Calculated properties

When a Ga atom (bonded to 4 O; 2.97 Å from the defect) at interstitial H (charge +1; as a hydroxyl; nearest metals Zn at 2.5 Å, In at 2.7 Å, Ga at 2.8 Å, Ga at 3.0 Å and In at 3.1 Å) in In-Ga-Zn oxide (amorphous, 3:1:2 metal atomic ratio) is calculated with HSE06 on r2SCAN geometries (remark: such values missed their lab check; a learned potential made the glass; the structure isn't a minimum in HSE06), the ⁷¹Ga QCC (C_Q) is 14.1 MHz. We ran CCSD(T)//ωB97X-D3(BJ) on the gas-phase dissociative electron attachment e⁻ + MeNHNH2 → N2H3 + CH3⁻ (parent molecule: methylhydrazine) (remark: not checked against measurements) and found that its thermochemical threshold at 0 K is 2.70 eV. We ran RPBE//r2SCAN+rVV10 on the reaction SiH4(g) + H* → SiH3* + H2(g) (exchange with a surface group; the molecule's Si atom gives one of its own H atoms to the leaving group, and takes the surface's) at a surface Si atom on Si(110):H (cell cross-section 1.25 nm² parallel to the surface) (remark: not checked against measurements) and found that its activation energy from the adsorbed state is 2.26 eV, its apparent activation energy (TS relative to the separated reactants) is 2.34 eV, its reverse barrier from the adsorbed products is 2.15 eV and its Ea,overall incl. desorption (largest energy increase from any state to a later one) is 2.34 eV. When cubic Laves phase SrPd2 [Fd-3m] (r2SCAN structure) is calculated with r2SCAN with spin–orbit coupling + Boltzmann transport with a constant mean free path (remark: not checked against measurements), the [ρ(B) − ρ(0)]/ρ(0) (orbital, B ⊥ J, mean of three axes, Bλ = 100 T nm) is 1.3 %, the [ρ(B) − ρ(0)]/ρ(0) (orbital, B ⊥ J, mean of three axes, Bλ = 1000 T nm) is 62 %, the orbital magnetoresistance with field parallel to current (average of three axes, B times mean free path = 100 T nm) is 0.35 % and the orbital magnetoresistance with field parallel to current (average of three axes, B times mean free path = 1000 T nm) is 7.7 %. We ran optB88-vdW//rev-vdW-DF2 on the reaction Mo((CH3)3CN)* → Mo(CH3C(CH2)(CH3)N)* + H* on Si-terminated tetragonal MoSi2(112) (remark: the same calculation in rev-vdW-DF2 missed its lab check; the barrier may be too low, as DFT didn't follow the whole path) and found that its forward activation barrier from the adsorbed reactant is 1.11 eV. When the gas-phase ion-pair dissociation e⁻ + CF₂Cl₂ → CF₂Cl⁺ + Cl⁻ + e⁻ is calculated with CCSD(T)//ωB97X-D3(BJ) (remark: not checked against measurements), the thermochemical threshold at 0 K is 8.42 eV. We ran rev-vdW-DF2//r2SCAN+rVV10 on the reaction NH3(g) → NH2* + H* (dissociative adsorption) at neighbouring atoms of two dimers in one row (bare Ge and bare Ge) on clean silicon (001) surface with a 2×1 reconstruction (cell cross-section 2.36 nm² parallel to the surface) (remark: r2SCAN+rVV10 missed its lab check on barriers; a state with two lone dangling bonds may have a lower, spin-polarized form; the adsorbed state is at another site) and found that its activation energy from the adsorbed state is 1.60 eV. We ran rev-vdW-DF2 on Al(N(CH₃)₂)Cl₂* decomposition to Al(N(CH₃)₂)Cl* + Cl* over the Al/Ir-terminated (110) surface of IrAl and found that its transition-state Al–Cl bond length for the bond being broken is 3.19 Å, its magnitude of the TS imaginary frequency with the slab atoms held fixed is 56 cm-1, its Bader charge on the adsorbate in the transition state (net) is -0.16 e and its ΔZPE‡ (forward) is -0.02 eV. When the reaction BH3(g) → BH2* + H* (dissociative adsorption) at the two atoms of one dimer (bare Ge and bare Ge) on clean Ge(001)-2×1 with −1.5% in-plane biaxial strain (cell cross-section 2.48 nm² parallel to the surface) is calculated with rev-vdW-DF2//r2SCAN+rVV10 (remark: not checked against measurements), the adsorption energy of the reactant before it reacts (negative values mean binding) is -1.17 eV. When the reaction Al(N(CH3)2)2* + TiCpCl3* → Al(N(CH3)2)2Cl* + TiCpCl2* on Al-terminated γ-TiAl(110) is calculated with harmonic transition-state theory on optB88-vdW//rev-vdW-DF2 (remark: the same calculation in rev-vdW-DF2 missed its lab check on barriers; close to its periodic image, so may depend on the cell's size; a lower minimum lies just before the saddle), the log10 k_fwd (s⁻¹ per site, unit coverages) at 200 °C is 13.0, the log10 k_fwd (s⁻¹ per site, unit coverages) at 300 °C is 13.1 and the log10 k_fwd (s⁻¹ per site, unit coverages) at 400 °C is 13.1. We ran RPBE + harmonic transition-state theory on rescaled r2SCAN geometries and vibrations on Cᵢ diffusion in orthorhombic IrSi [Pnma, No. 62] (slowest direction, parallel to [010]) (remark: not checked against measurements) and found that its log10 of the diffusion coefficient in m²/s at 100 °C is -25.7, its log10 of the diffusion coefficient in m²/s at 400 °C is -17.0, its log10 of the diffusion coefficient in m²/s at 800 °C is -13.0, its apparent activation energy of the diffusion coefficient at 400 °C is 1.44 eV and its log₁₀ of the diffusivity prefactor in m²/s at 400 °C is -6.2. We ran PBE0-D3(BJ)//ωB97X-D3(BJ) on the gas-phase ion-pair formation e⁻ + SiEtF → SiF⁻ + C2H5⁺ + e⁻ (remark: not checked against measurements) and found that its thermochemical threshold at 0 K is 10.13 eV. When the gas-phase dissociative ionization e⁻ + Ta(NtBu)F2 → Ta(NtBu)F + F⁺ + 2 e⁻ is calculated with B2GP-PLYP-D3(BJ)//ωB97X-D3(BJ) (remark: not checked against measurements), the thermochemical threshold at 0 K is 24.00 eV. When the gas-phase dissociation GaHMe⁻ → GaH + CH3⁻ is calculated with ωB97M-V//ωB97X-D3(BJ) (remark: not checked against measurements), the 0 K dissociation energy is 2.41 eV. When the reaction O-H* + Hf(MeCp)2Me2 → O-Hf(MeCp)2Me* + CH4 (Hf(MeCp)2Me2 = dimethylbis(methylcyclopentadienyl)hafnium) at a full inhibitor layer of butanethiol (bound by BuSH + OH* → C4H9S* + H2O; 3.3 per nm²) on a-HfO₂ slab with 6.7 surface OH per nm² (cell footprint 1.19 nm²) is calculated with rev-vdW-DF2//r2SCAN+rVV10 (remark: not checked against measurements; a surface atom is drawn up, over an unknown barrier; an unconfirmed saddle; one patch of a glass that a learned potential made), the apparent barrier (transition state vs. separated reactants) is 1.43 eV, the activation barrier from the adsorbed state is 2.16 eV and the ETS(inhibited) − ETS(uninhibited), each at its best site is 1.71 eV. We ran LAK on r2SCAN geometries on an O atom (bonded to 2 In and 2 Ga; 3.42 Å from the defect) at interstitial H (charge -1; as a hydroxyl; nearest metals In at 2.8 Å, In at 2.8 Å, In at 2.9 Å, In at 3.0 Å and In at 3.1 Å) in In-Ga-Zn oxide (amorphous, 2:1:1 metal atomic ratio) (remark: such values missed their lab check; a learned potential made the glass; it may ionize in a larger cell; metals trap two of the electrons, and in HSE06 such forms are almost never as stable as charge +1; includes a lasting rearrangement of the glass) and found that its ¹⁷O C_Q is -2.80 MHz. When an O atom (neighbours Zn at 1.98 Å (which has 4 O), Zn at 2.00 Å (4 O), In at 2.14 Å (4 O), In at 2.23 Å (6 O); 3.18 Å from the defect) at an O vacancy (charge +1; the missing O was bonded to 2 In and 2 Zn; nearest metals In at 1.7 Å, In at 2.1 Å, Zn at 2.4 Å, Zn at 2.7 Å and Zn at 2.9 Å) in In-Ga-Zn oxide (amorphous, 5:1:6 metal atomic ratio) is calculated with DFT-r2SCAN (remark: a learned potential made the glass; it may ionize in a larger cell; this form is never the stable one in HSE06), the s-projected atomic spin population (PAW sphere) is 0.005 electrons and the p component of the local spin magnetization in the PAW sphere is 0.060 electrons. We ran LC-ωPBE-D3(BJ)/SMD//B3LYP-D4 on HF-mediated Si–O bond scission in aqueous Si(OH)₃-OTi(OH)₃ (a molecular model of titanium silicate) (3 additional explicit water molecules, 1 M etchant, associative mechanism) (remark: this method missed its lab check; includes the metal's uptake of water; the metal may hold too few waters; forms with a further bridge, which can be much lower, were left out) and found that its relative Gibbs energy of the pre-reactive complex (25 °C, separated reactants as zero) is 13.3 kJ mol⁻¹, its G_rel of the 1st TS (forming Si–F bond, 25 °C, zero at separated reactants) is 50.4 kJ mol⁻¹, its Gibbs free energy of the first intermediate (adduct) relative to the separated reactants at 25 °C is 25.7 kJ mol⁻¹, its Gibbs free energy of the second transition state (H transfer) relative to the separated reactants at 25 °C is 43.4 kJ mol⁻¹, its G(INT2, adduct) − G(separated reactants) at 25 °C is 38.6 kJ mol⁻¹ and its Gibbs free energy change from the isolated reactants to transition state 3 (silicon–oxygen bond scission) at 25 °C is 46.4 kJ mol⁻¹. We ran DFT-PBEsol on Hᵢ diffusion in fcc Ir (path: the lowest for long-range travel) (remark: this method missed its lab check) and found that its migration volume (positive if pressure raises the barrier) is 1.1 Å^3, its strain derivative of the migration barrier for biaxial strain in the (111) plane (tensile positive), minimum over orientations is -99 meV/%, its highest slope of migration energy vs. tensile biaxial strain in the (111) plane among hop orientations is -21 meV/% and its dE_m/dε (uniaxial stress ∥ [100], tensile ε > 0) is -12 meV/%. When formation of cyclo[CCCH₂CHCHCHCH₂CH]* and H* from cyclo[CCCH₂CH₂CHCHCH₂CH]* on the Rh(211) facet is calculated with RPBE//rev-vdW-DF2, the forward activation barrier from the adsorbed reactant is 0.76 eV. When the aqueous conversion of [Sn(C6H6O7)(OH)2(H2O)2] (distorted octahedral, singlet, ligand bound by 1 alcohol O and 1 carboxyl O, protonated at carboxyl O ×2) to [Sn(C6H5O7)(OH)(H2O)2] (octahedral, singlet, ligand bound by 1 alcohol O and 2 carboxyl O, protonated at carboxyl O) (balanced by liquid water; ligand, in any protonation state: citrate) is calculated with LC-ωPBE-D3(BJ)/SMD//B3LYP-D4 with no outer waters (remark: not checked against measurements), the standard Gibbs energy change (ΔG°, 25 °C) is -4.9 kJ mol⁻¹. When the reaction SiF2I* → SiF2* + I* on Ni/Si-terminated NiSi(111) is calculated with RPBE//rev-vdW-DF2, the forward activation barrier from the adsorbed reactant is 0.24 eV. We ran r2SCAN+rVV10//PBE0-D3(BJ) on the gas-phase reaction Al(C2H5)3 → AlH(C2H5)2 + C2H4 (remark: the same calculation in ωB97M-V missed its lab check on main-group barriers; the saddle lies below the separated products) and found that its ΔH‡_298 (single step) is 104.9 kJ mol⁻¹. When an In atom (neighbours O at 2.09, 2.12, 2.20 and 2.27 Å; H at 1.82 Å; nearest metal Zn at 3.02 Å; 1.82 Å from the defect) at interstitial H (charge -1; as H on metal; nearest metals In at 1.8 Å, In at 2.0 Å, Ga at 2.7 Å, Zn at 2.7 Å and Zn at 3.0 Å) in a-InGaZnO₄ is calculated with HSE06 ΔSCF on r2SCAN geometries (remark: not checked against measurements; a learned potential made the glass; usually not the lowest form at this charge; includes a lasting rearrangement of the glass; without the cell's charged background, about 0.2 eV higher per unit of positive charge), the ΔEB(In 3d) with respect to the pristine-film In average is 0.18 eV.